Task: estimate the r²SCAN+rVV10 result for Pd2SeS3 (Cc).
Answer: calculated density 5.26 g/cm3, signed distance to the hull of all other phases (positive above) 29 meV per atom and E_coh per atom 3.78 eV atom⁻¹